[MACE-MPA-0 (machine-learned potential)] C54 titanium digermanide, (100) slab, d_slab = 6.2 Å: surface energy = 1.5 J/m2
[WC] ordered Ba0.5Sr0.5O in P4/mmm, (110) slab, d_slab = 5.4 Å: surface energy = 0.5 J/m2
[MACE-MPA-0 (machine-learned potential)] Fe1 Ni3 in Pmmn, (100) slab, d_slab = 4.0 Å: surface energy = 1.8 J/m2
[MACE-MPA-0 (machine-learned potential)] Ge1 Ir1 in Pnma, (010) slab, d_slab = 3.6 Å: surface energy = 1.0 J/m2
[r²SCAN] S1 Se1 Sn1 in Imma, (110) slab, d_slab = 8.0 Å: surface energy = 0.3 J/m2
[GGA-PBE] Cd1 Hg1 S3 Zn1 in P3m1, (11-20) slab, d_slab = 8.2 Å: surface energy = 0.2 J/m2
[MACE-MPA-0 (machine-learned potential)] Nb1 Pt2 in Immm, (010) slab, d_slab = 6.0 Å: surface energy = 2.6 J/m2
[MACE-MPA-0 (machine-learned potential)] Ge1 Se1 Sn1 Te1 in R3m, (11-20) slab, d_slab = 8.3 Å: surface energy = 0.2 J/m2
[revPBE] ordered NiGe0.5Si0.5 in Pmn2_1, (100) slab, d_slab = 10.2 Å (remark: doubtful: it includes the strain energy of another functional's geometry): surface energy = 1.5 J/m2
[GGA-PBE] CaZn2Si2 in Imm2, (100) surface, 6.1 Å film: surface energy = 0.8 J/m2
[r²SCAN] Al1 Th2 in I4/mcm, (101) slab, d_slab = 11.2 Å: surface energy = 1.3 J/m2
[GGA-PBE] cubic dipotassium hexabromoplatinate, (111) slab, d_slab = 11.5 Å: surface energy = 0.1 J/m2
[r²SCAN] NbPSe in Immm, (100) surface, 5.1 Å film (remark: doubtful: it includes the strain energy of another functional's geometry): surface energy = 1.2 J/m2
[GGA-PBE] Bi1 Pt1 Te1 in P2_13, (001) slab, d_slab = 10.1 Å: surface energy = 0.4 J/m2
[MACE-MPA-0 (machine-learned potential)] GeSn2N4 in P21/m, (010) surface, 8.3 Å film: surface energy = 1.3 J/m2
[GGA-PBE] As1 P1 Ta1 in C2/m, (100) slab, d_slab = 12.0 Å: surface energy = 1.5 J/m2